monoclinic RbBa₂(N₃)₅ (space group #13) by r2SCAN => effective mass mn* for electrons 4° away from [10−1] 1.1 mₑ, electron mass parallel to the b-axis 2.0 mₑ, electron effective mass at 24° from the normal to the bc plane 4.0 mₑ